First-principles data

compound, symmetry, method, remark, result
perovskite KCuF3, I4/mcm, r2SCANh, in its own antiferromagnetic order, net spin moment 0.0 μ_B/atom
α-MnS, Fm-3m, r2SCAN0, -, "theoretical smallest direct band-gap energy E_g,dir 4.82 eV"